r2SCAN+rVV10 predicts that rhombohedral NaAc2PaSe6 [R3, rhombohedral] has an average QTAIM charge of Na of 0.85 e, an average QTAIM charge of Ac of 2.06 e, an average QTAIM charge of Pa of 2.19 e and an average QTAIM charge of Se of -1.19 e.